crystal; space group; case; observed; method; remark; result
tetragonal FeNi2Cu; P4/mmm; -; -; PET-OMat-S (machine-learned potential); -; volume per atom 11.2 Å³/atom
monoclinic AgBS2; C2/c; ε_biax = -3% in the (001) plane, all other strains zero; -; rVV10; -; lowest zone-center optical phonon frequency (negative if imaginary) 33.81 1/cm
rhombohedral KLuO2; R3m; -; -; HSE06; -; calculated lowest direct bandgap 5.378 eV
orthorhombic Hg3ZnSe2Te2; Amm2; -; -; Stillinger-Weber (force field); -; bulk modulus B 50 GPa
trigonal RbLiZnF6; P312; -; -; HSE03; -; density of electronic states g(E) within roughly 0.2 eV on either side of the Fermi level 0.990 states/eV per atom
orthorhombic silicon monoselenide; Cmc2_1; -; -; r2SCAN; -; calculated band gap 0.57 eV
orthorhombic Zn2AsN3; Cmc2_1; -; -; LDA; -; electron effective mass m* 0.20 m_e
tetragonal ZnSc2SnN4; I-4; -; -; HISS; -; calculated lowest direct bandgap 4.492 eV
tetragonal La4Pd2Zn2BC; I4/mmm; uniaxially strained by -2.4% along [100]; -; PBEsol+DMFT; -; calculated band gap 0.00 eV
tetragonal TiSiC2; P-4m2; under an applied pressure of 4.5 GPa; -; PBEsol on HSE06 bands + spin-orbit coupling; doubtful: the differences between the cells may be largely numerical noise or rounding; "electron mobility averaged over all directions at 300 K 963.1 cm²/Vs; basal-plane electron mobility at 300 K 618.9 cm²/Vs; mobility of electrons parallel to the c axis at T = 300 K 1652 cm²/Vs"
Hf2NbAg; P4/mmm; -; -; PBEsol; -; "lowest zone-center optical phonon frequency (negative if imaginary) 93.70 1/cm; phonon contribution to the basal-plane electrical resistivity at 300 K 26.97 μΩ cm; phonon-limited resistivity along the c axis at 300 K 34.23 μΩ cm; EPC constant λ 0.649; electronic mean free path at T = 300 K 3.499 nm"
hexagonal titanium(IV) telluride; P6_3mc; -; -; rVV10; without LO-TO splitting; ω_max(Γ) 259 1/cm
hexagonal TaRuCo; P6_3/mmc; uniaxially strained by -3% along [0001]; -; MACE-MPA-0 (machine-learned potential); -; lowest zone-center optical phonon frequency (negative if imaginary) 91.37 1/cm
TiNb5; Cmmm; at 7.5 GPa; -; HSE06; -; density of electronic states g(E) within roughly 0.2 eV on either side of the Fermi level 1.068 states/eV per atom
RbNiBiF6; P3; -; -; r2SCAN; without LO-TO splitting; ω_max(Γ) 441 1/cm
Ca2AuSb; I4/mmm; -; -; PBEsol; -; volume per atom 25.3 Å³/atom
monoclinic CuAg2C3N3Se2S; Cm; -; -; BLYP+U+D3(BJ); -; hole effective mass m_h* harmonically averaged over directions 0.604 m_e
B3 beryllium selenide; -; -; band gap = 4.0 eV; r2SCANh; -; calculated band gap 3.66 eV
Ti3MoWAl; I4/mmm; -; -; r2SCAN; -; calculated band gap 0.00 eV
AgAl3; P4/nmm; -; -; HSE06; -; calculated band gap 0.00 eV
YInSe3; P3m1; -; -; r2SCAN+rVV10; -; hole effective mass m_h* harmonically averaged over directions 0.559 m_e
cubic AgTeF6; Fm-3m; -; -; HISS; -; calculated band gap 0.00 eV
monoclinic SrCaMgTeO6; Cm; -; -; r2SCAN; -; "lattice constant a 9.578 Å; b lattice parameter 5.549 Å; c 5.578 Å; D_calc 5.156 g/cm³; mean nearest-neighbour (NN) spacing 2.035 Å; lattice angle β of the conventional cell 125.3 deg"
monoclinic Li2HgSiS3Se; Cm; -; -; evGW0@PBEsol; -; calculated band gap 2.92 eV